DFT results

Formula & System & Theory & Remark & Log10 of the uptake rate on H-terminated SiGe over that on SiO2 (150 °C) \\
\hline
Si0.5Ge0.5(100)-(2×1), with one H on each dimer atom versus amorphous SiO2 with 4.1 OH per nm² & initial uptake of tricarbonyl(trimethylenemethane)ruthenium with no inhibitor, precursor pressure at the surface 10 Pa & transition-state theory on optB88-vdW//r2SCAN+rVV10 (no better than guessing on published processes) & r2SCAN+rVV10 missed its lab check on sticking probabilities; first steps on ideal surfaces, not a film's selectivity; one patch of a glass that a learned potential made; the reference surface relaxed to a lower form; the slab has a lower form; this approach missed its lab check on selectivity; uptake on H-terminated SiGe is rough & -11.3 \\